Compound, Space group, Functional, Remark, "Undoped conductivity over relaxation time (a, 300 K) [×10¹⁸ per Ω m s]", "Undoped conductivity over relaxation time (a, 600 K) [×10¹⁸ per Ω m s]", "Undoped conductivity over relaxation time (a, 900 K) [×10¹⁸ per Ω m s]", "Undoped conductivity over relaxation time (c, 300 K) [×10¹⁸ per Ω m s]", "Undoped conductivity over relaxation time (c, 600 K) [×10¹⁸ per Ω m s]", "Undoped conductivity over relaxation time (c, 900 K) [×10¹⁸ per Ω m s]"
AgGa3As2Se2, P-4m2, r²SCAN with spin–orbit coupling, "The undoped crystal's own electrons and holes change the coefficient by 10 μV/K or more up to 10¹⁸ per cm³ at 600 K and up to 10¹⁹ at 900 K, and the second set's often at heavier doping and lower temperature too. Those values, of which some even have their sign reversed, hang on the gap, and on giving electrons and holes the same relaxation time. r2SCAN usually makes a gap too narrow. HSE06 gives these bands a gap of 0.87 eV", 0.00061, 0.093, 0.61, 0.00036, 0.057, 0.38